Formula & Space group & Case & Theory & Calculated E_gap [eV] & measured \\
\hline
orthorhombic SrSnO3 & Cmcm, #63 & - & DFT-PBEsol & 2.41 & SrSnO3 (Pnma): band gap = 4.0 eV (approximate value) \\
NbRh & P4/mmm & - & DFT-HSE06 & 0.00 & band gap = 0 eV (L1_0, a metal, no gap) \\
Ta3Nb8 & C2/m & - & DFT-HSE06 & 0.00 & - \\
monoclinic Cu2HfSe3 & P21/m, #11 & - & HSE06+D3(BJ) & 1.15 & - \\
monoclinic Ta4CN(010) surface & C2/m, #12 & film 4.6 angstroms in thickness & DFT-r2SCAN & 0.00 & - \\
tetragonal La2PdN2 & I4/mmm, #139 & - & DFT-HSE06 & 0.65 & - \\
orthorhombic ordered Mo0.5W0.5PtPd & Pmm2, #25 & - & DFT-r2SCAN & 0.00 & - \\
C40 VSi2 & - & - & DFT (LDA) & 0.00 & band gap = 0 eV (a metal, no gap) \\
Sc2SbSe & Pnma & (001) surface, 13.4 Å film & DFT-HSE06 & 0.00 & - \\
AlGa3S4Se2 & Cm & - & DFT-HSE06 & 3.57 & - \\
orthorhombic Ba2CaS3 & Immm, #71 & - & DFT-r2SCAN & 2.58 & - \\
tetragonal Ca3Mg2Ag & P4/mmm, #123 & - & DFT-PBEsol & 0.00 & - \\
trigonal Sr3Pb2Nb4O15 & P3m1, #156 & - & r2SCANh & 4.04 & - \\
hexagonal ordered Mg0.5Zn0.5S0.5Se0.5(10-10) surface & P63mc, #186 & film 6.9 angstroms in thickness & DFT-HSE06 & 3.27 & - \\
tetragonal MoRh3Zn2(101) surface & P4/mmm, #123 & film 8.2 angstroms in thickness & DFT-HSE06 & 0.00 & - \\
tetragonal TiNbMnRu & P4mm, #99 & - & DFT-HSE06 & 0.00 & - \\